DFT results

Formula	Method	Remark	Result
O2 adsorbate on Ni(111)	rev-vdW-DF2	-	vibrational zero-point energy change accompanying adsorption 0.03 eV; q_ads (Bader) -0.86 e; adsorption-induced work function shift Δφ for a surface area of 0.85 nm² per adsorbate 0.35 eV; highest adsorbate normal-mode frequency (harmonic approximation) 642 1/cm
MoOCl2 adsorbate on Mo(110)	rev-vdW-DF2	some starts fell apart, so it may be short-lived	vibrational zero-point energy change accompanying adsorption 0.02 eV; q_ads (Bader) -1.54 e; adsorption-induced work function shift Δφ for a surface area of 1.12 nm² per adsorbate -0.01 eV; highest adsorbate normal-mode frequency (harmonic approximation) 456 1/cm
N2 adsorbed on Al-terminated Al3Ti(110)	rev-vdW-DF2	-	vibrational zero-point energy change accompanying adsorption 0.04 eV; q_ads (Bader) -2.83 e; adsorption-induced work function shift Δφ for a surface area of 1.4 nm² per adsorbate 0.00 eV; highest adsorbate normal-mode frequency (harmonic approximation) 807 1/cm
Zn(N(CH3)2)(C2H5) adsorbed on W(110)	rev-vdW-DF2	some starts fell apart, so it may be short-lived	vibrational zero-point energy change accompanying adsorption 0.01 eV; q_ads (Bader) -0.34 e; adsorption-induced work function shift Δφ for a surface area of 1.14 nm² per adsorbate -0.55 eV; highest adsorbate normal-mode frequency (harmonic approximation) 2997 1/cm